r²SCAN+rVV10 gives a Sb substitutional on Mo (SbMo) (site 2 of 3) in molybdenum ditelluride (MoTe2) (P-6m2) (1 in 12) an a of 3.599 Å, a c-axis length of 28.57 Å, a ⟨d_NN⟩ (dopant site, 6-fold coordination) of 2.944 Å and a per-atom volume change ΔV/V_0 of 2.437 %.
DFT (PBEsol) predicts that YMn6Ga2Sn4 (P6/mmm) has an a of 5.274 Å and a c-axis length of 8.652 Å.